Computed values

At the r2SCAN level, Sc₈IrSn₂ intermetallic (C2/m, monoclinic) shows a field gradient Vzz (Sn) of 11.2 ×10²¹ V/m² and a field gradient's asymmetry (Sn) of 0.29. At the r²SCAN+rVV10 level, silver bismuth sulfide (AgBiS₂) (R3̄m, rhombohedral) shows a band centre from the valence band top (filled shells, S 3p) of -2.41 eV. At the r2SCAN level, Ba₂IrPtAl₄ intermetallic (Amm2, orthorhombic) shows a mean Bader charge (Ba) of 1.19 e, a mean Bader charge (Ir) of -4.12 e, a mean Bader charge (Pt) of -3.68 e and a mean Bader charge (Al) of 1.36 e. According to r²SCAN+U, CsBa2UO5 (Immm) has a mean electron mass of 1.40 electron masses. According to r2SCAN, CrFe₄Al₃ intermetallic (P4/mmm, tetragonal) has a shear modulus of 77.2 GPa, a Young's modulus of 195 GPa, a Poisson ratio of 0.27, a density of 6.07 g/cm³, a hydrostatic bulk modulus of 139 GPa and a universal anisotropy index of 2.0. At the r2SCAN level, La3Pd4Si4 (Immm) shows a mean Bader basin volume (La) of 21.6 Å³, a mean Bader basin volume (Pd) of 21.6 Å³ and a mean Bader basin volume (Si) of 18.7 Å³. According to r2SCAN, RhPSe (Pbca, orthorhombic) has an energy above hull of 5 meV/atom, a cohesive energy of 4.54 eV/atom and a density of 7.00 g/cm³. When RhPSe (pyrite type, P213) is measured, the density is 7.26 g/cm³ (298 K, ordered, X-ray density). At the r2SCAN level, Ta₂Nb intermetallic (I4/mmm, tetragonal) shows a wavelength (dip in reflectance) of 570 nm and a reflectance (dip in reflectance) of 40 %. According to r²SCAN+rVV10, C₁₅H₁₄N₂O (P1̄, triclinic) has an electrons per atom (filled shells, N 2p) of 3.9 and a band centre from the valence band top (filled shells, N 2p) of -4.86 eV. At the r2SCAN level, Sr₂Cu₃ZnSb₄ (strontium copper zinc antimonide) (P4̄m2, tetragonal) shows a reflectance (450 nm) of 50 %, a reflectance (550 nm) of 45 %, a reflectance (633 nm) of 39 % and a reflectance (650 nm) of 38 %. According to r2SCAN, NaAsTeO6 (P-31c) has a calculated least direct gap with spin-orbit coupling of 3.77 eV. According to r²SCAN+rVV10, Y₄GeSb₂As (P2/m, monoclinic) has a reflectance (450 nm) of 29 %, a reflectance (550 nm) of 32 %, a reflectance (633 nm) of 34 % and a reflectance (650 nm) of 34 %. According to r2SCAN, Fr₂RaNb₂O₇ (francium radium niobium oxide) (C2/m, monoclinic) has an electrons per atom (filled shells, Nb 4d) of 2.6, a band centre from the valence band top (filled shells, Nb 4d) of -3.19 eV, an electrons per atom (filled shells, O 2p) of 5.0 and a band centre from the valence band top (filled shells, O 2p) of -1.89 eV. According to r2SCAN, Ba₃Pt₃Zn intermetallic (Cmcm, orthorhombic) has a volume of 27.2 Å³ per atom. According to r²SCAN+rVV10, FrAgCl₂ (francium silver chloride) (Cmcm, orthorhombic) has an electrons per atom (filled shells, Ag 4d) of 9.9, a band centre from the valence band top (filled shells, Ag 4d) of -1.96 eV, an electrons per atom (filled shells, Cl 3p) of 5.7 and a band centre from the valence band top (filled shells, Cl 3p) of -2.44 eV. At the r2SCAN level, IrPt₅Zn₆ intermetallic (P2/m, monoclinic) shows a states at the Fermi level per eV per atom of its element (Ir 5d) of 0.50, a states at the Fermi level per eV per atom of its element (Pt 5d) of 0.20 and a states at the Fermi level per eV per atom of its element (Zn 3d) of 0.011.